DFT results

C18H18ClNO (space group P-1) was studied in r²SCAN+rVV10, where its mean Bader charge (C) equals 0.08 e, its mean Bader charge (H) equals 0.08 e, its mean Bader charge (O) equals -1.23 e, its mean Bader charge (N) equals -1.35 e and its mean Bader charge (Cl) equals -0.26 e. Rb3Ce2BiSe6 (space group C2/m) was studied in r²SCAN+rVV10, where its mean Bader charge (Rb) equals 0.79 e, its mean Bader charge (Ce) equals 1.82 e, its mean Bader charge (Bi) equals 1.20 e and its mean Bader charge (Se) equals -1.20 e. Within DFT (r2SCAN), NpBe2Si2 (space group P4/nmm) is found to have a mean Bader charge (Np) of 1.30 e, a mean Bader charge (Be) of 1.39 e and a mean Bader charge (Si) of -2.04 e. Within DFT (r2SCAN), Y2MnFe2 (space group Pmmn, no. 59) is found to have a mean Bader charge (Y) of 1.43 e, a mean Bader charge (Mn) of -0.54 e and a mean Bader charge (Fe) of -1.16 e. Tb4Zn5Ge6 (space group Cmc21, no. 36) was studied in DFT (r2SCAN), where its mean Bader charge (Tb) equals 1.54 e, its mean Bader charge (Zn) equals 0.04 e and its mean Bader charge (Ge) equals -1.06 e. Cu3Mn2O8 (space group P-1, no. 2) was studied in r²SCAN+U, where its mean Bader charge (Cu) equals 1.27 e, its mean Bader charge (Mn) equals 2.00 e and its mean Bader charge (O) equals -0.98 e. Within r²SCAN+U, MnSO3 (space group P21/c) is found to have a mean Bader charge (Mn) of 1.61 e, a mean Bader charge (S) of 2.59 e and a mean Bader charge (O) of -1.40 e. BiPaCl2F6 (space group Pmmn, no. 59) was studied in r²SCAN+rVV10, where its mean Bader charge (Bi) equals 2.02 e, its mean Bader charge (Pa) equals 3.30 e, its mean Bader charge (Cl) equals -0.57 e and its mean Bader charge (F) equals -0.70 e. Y2Mg3Ga2 (space group C2/m, no. 12) was studied in DFT (r2SCAN), where its mean Bader charge (Y) equals 1.48 e, its mean Bader charge (Mg) equals 0.66 e and its mean Bader charge (Ga) equals -2.47 e. chalcopyrite AgAlSe2 was studied in DFT (r2SCAN), where its mean Bader charge (Ag) equals 0.35 e, its mean Bader charge (Al) equals 2.23 e and its mean Bader charge (Se) equals -1.29 e. Within DFT (r2SCAN), MgCu2Au8 (space group C2/m) is found to have a mean Bader charge (Mg) of 1.66 e, a mean Bader charge (Cu) of 0.40 e and a mean Bader charge (Au) of -0.31 e. RbCo2F6 (space group C2/m, no. 12) was studied in r²SCAN+U, where its mean Bader charge (Rb) equals 0.94 e, its mean Bader charge (Co) equals 1.78 e and its mean Bader charge (F) equals -0.75 e. La2NiZn3Ga4 (space group P-4m2, no. 115) was studied in DFT (r2SCAN), where its mean Bader charge (La) equals 1.49 e, its mean Bader charge (Ni) equals -0.55 e, its mean Bader charge (Zn) equals -0.32 e and its mean Bader charge (Ga) equals -0.36 e. Sr6Rh2NI3 (space group C2/m, no. 12) was studied in r²SCAN+rVV10, where its mean Bader charge (Sr) equals 1.34 e, its mean Bader charge (Rh) equals -1.79 e, its mean Bader charge (N) equals -1.97 e and its mean Bader charge (I) equals -0.84 e. Within DFT (r2SCAN), CaYNi4 (space group F-43m, no. 216) is found to have a mean Bader charge (Ca) of 1.22 e, a mean Bader charge (Y) of 1.51 e and a mean Bader charge (Ni) of -0.68 e. Ca4Au3In (space group Pmmm, no. 47) was studied in DFT (r2SCAN), where its mean Bader charge (Ca) equals 1.37 e, its mean Bader charge (Au) equals -1.43 e and its mean Bader charge (In) equals -1.18 e.